Computed values

* Ca2Pt2Al in Immm: r²SCAN longest center-to-vertex distance in the Al coordination polyhedron 2.517 Å
* Gd2Au2In in P4/mbm: r²SCAN V/N 24.0 Å³ per atom
* ScMo2AlIn3 in Cmmm, Cmmm order with 25% unlike pairs: PBEsol V/N 18.7 Å³ per atom
* Sc4Rh8Zn2AlGa in I4/mmm: PBEsol E_form -0.91 eV/atom